| crystal | symmetry | functional | V/N [Å³ per atom] |
|---|---|---|---|
| trigonal strontium cobalt plutonium oxide SrCoPuO6 | P-31c | r²SCAN+U | 13.9 |
| NbVMoO6 | C2/c | r²SCAN+U | 11.1 |
| rhombohedral nickel palladium selenide Ni3PdSe6 | R3 | DFT-r2SCAN | 18.2 |
| Sr8As3PBr4 | R-3m | r²SCAN+rVV10 | 32.2 |
| tetragonal intermetallic Ir3AuZn4 | I4/mmm | DFT-r2SCAN | 13.9 |
| V5Ru4Ir | P4/mmm | DFT-r2SCAN | 13.6 |
| La3Pd2Ge7 | P2/m | DFT-r2SCAN | 21.4 |
| monoclinic LaWON2 | P21/c | DFT-r2SCAN | 12.7 |